Ba2BrCIN2 in #8, V_Ba^× (site 2 of 2), 28-atom host supercell by HSE06 => theoretical widest gap near the Fermi level 4.089 eV, theoretical gap between filled and empty levels 0.254 eV, net spin moment of the cell 0.000 μB, largest spin moment on one atom 0.384 μB
B4N3P in #38, V_B^× (next to 2 N), 64-atom host supercell by r²SCAN+rVV10 => theoretical widest gap near the Fermi level 1.275 eV, theoretical gap between filled and empty levels 0.000 eV
Mg2Pb3S3Se2 in C2/m, As substituting for S (next to 3 Mg and 3 Pb), 1 in 9 by r²SCAN => theoretical widest gap near the Fermi level 0.746 eV, theoretical gap between filled and empty levels 0.000 eV
Al2In3Sb5 in #119 by DD-r²SCANH => theoretical widest gap near the Fermi level 1.000 eV, theoretical gap between filled and empty levels 1.000 eV
Li4NpO5 in #87, H_i^×, 30-atom host supercell by GGA-PBEsol => theoretical widest gap near the Fermi level 1.450 eV, theoretical gap between filled and empty levels 0.000 eV
Sr3HfGe2O9 in P-3m1, S substituting for O (next to 1 Ge and 1 Hf), 1 in 27 by r²SCANh => theoretical widest gap near the Fermi level 3.580 eV, theoretical gap between filled and empty levels 3.580 eV
AgGa2LiS4 in #82 by LAK => theoretical widest gap near the Fermi level 2.914 eV, theoretical gap between filled and empty levels 2.914 eV
magnesium fluorotitanate (MgTiF6) in #148 by DD-r²SCANH => theoretical widest gap near the Fermi level 10.67 eV, theoretical gap between filled and empty levels 10.67 eV
Al4BaO7 in #31, Ga_Al (site 2 of 2), dopant: Ga, 6.25% by evGW0@r²SCAN => theoretical widest gap near the Fermi level 7.032 eV, theoretical gap between filled and empty levels 7.032 eV
CdS2Se2Zn3 in #6, Mg_Zn (site 2 of 3), substituted fraction x = 1/12 by evGW0@r²SCAN => theoretical widest gap near the Fermi level 2.655 eV, theoretical gap between filled and empty levels 2.655 eV
Ba2HfOS3 in #71, Br_S (next to 1 Hf), substituted fraction x = 1/15 by HSE06 => theoretical widest gap near the Fermi level 2.688 eV, theoretical gap between filled and empty levels 0.000 eV
AgBaSbSr in #216, V_Ba^×, 32-atom host supercell by r²SCAN+D3(BJ)-ATM => theoretical widest gap near the Fermi level 0.419 eV, theoretical gap between filled and empty levels 0.000 eV
Cu2MoTe4 in #82, V_Te^×, 35-atom host supercell by HSE06 => theoretical widest gap near the Fermi level 0.846 eV, theoretical gap between filled and empty levels 0.846 eV
stannite copper cadmium tin sulphide in #121 by r²SCAN+D3(BJ) => theoretical widest gap near the Fermi level 0.410 eV, theoretical gap between filled and empty levels 0.327 eV; vs experiment: band gap = 1.37 eV
AgGeInO4 in #82, V_Ge^×, 28-atom host supercell by r²SCAN => theoretical widest gap near the Fermi level 0.217 eV, theoretical gap between filled and empty levels 0.191 eV
chalcopyrite cadmium germanium diarsenide in #122, Li_Ge, dopant: Li, 10% by HSE06 => theoretical widest gap near the Fermi level 0.545 eV, theoretical gap between filled and empty levels 0.000 eV; vs experiment: undoped CdGeAs2 (I-42d): band gap = 0.53 eV